Simulation summary

With r²SCAN+SOC, we obtain for orthorhombic Y4Au3Zn in Pmm2 an electronic density of states near the Fermi level (within about 0.4 eV) of 0.729 states/eV per atom. With r²SCAN, we obtain for a Si_Al center in tetragonal NbNiAl2 in P4/mmm (site fraction 1/16) an electronic density of states near the Fermi level (within about 0.4 eV) of 0.377 states/eV per atom. Calculations on an Au_Co center (site 2 of 3) in trigonal CoFe in P-3m1 (site fraction 1/18) with r²SCAN yield an electronic density of states near the Fermi level (within about 0.4 eV) of 0.452 states/eV per atom, a degree of spin polarisation around E_F of -47.26 %, a total spin magnetic moment of the cell of 83.3 μB and a largest on-site spin moment of 3.063 μB. With r²SCAN, we obtain for a neutral Ge_i center in tetragonal Ca2Pt3AlGe4 in P-4m2 (supercell size: 30 atoms) an electronic density of states near the Fermi level (within about 0.4 eV) of 0.343 states/eV per atom. With MS1, we obtain for Pb substituting for Sb in Rh4Zn3Sb in I4/mmm (1 in 4) an electronic density of states near the Fermi level (within about 0.4 eV) of 0.260 states/eV per atom. Calculations on a neutral Cu vacancy in InCuGa2O4 in C2/m (32-atom cell) with r²SCAN yield an electronic density of states near the Fermi level (within about 0.4 eV) of 0.117 states/eV per atom. Calculations on an In_Hf center in cubic Hf3Zn3N in Fd-3m (site fraction 1/12) with r²SCAN+SOC yield an electronic density of states near the Fermi level (within about 0.4 eV) of 0.514 states/eV per atom. With PBEsol, we obtain for a neutral Ge vacancy (site 1 of 4) in Sn5Ge7 in P2 (24-atom cell) an electronic density of states near the Fermi level (within about 0.4 eV) of 0.299 states/eV per atom. With r²SCAN, we obtain for trigonal Ni2AuInSb in P3m1 an electronic density of states near the Fermi level (within about 0.4 eV) of 0.419 states/eV per atom. With HSE06, we obtain for a neutral Vac_In center in tetragonal BaMg2AgIn in I4mm (supercell size: 45 atoms) an electronic density of states near the Fermi level (within about 0.4 eV) of 0.583 states/eV per atom. With HSE06, we obtain for a neutral Au vacancy in AgAu2InSb2 in P-4m2 (24-atom cell) an electronic density of states near the Fermi level (within about 0.4 eV) of 0.331 states/eV per atom. With PBEsol, we obtain for a Sc_Zr center in orthorhombic HfZrTi2Si8 in Pmm2 (site fraction 1/4) an electronic density of states near the Fermi level (within about 0.4 eV) of 0.251 states/eV per atom.